an O vacancy with added 2 H near the interface of amorphous SiO2 on amorphous InGaZnO4, 1.6 Å into the amorphous SiO2 from interface 1 / HSE (remark: one site in one model; the passivant doesn't stay bonded at the defect; includes a wider rearrangement of the stack; its depth differs with its charge; this method missed its lab check) / (+4/+2) charge transition level above the a-InGaZnO4 VBM: 2.27 eV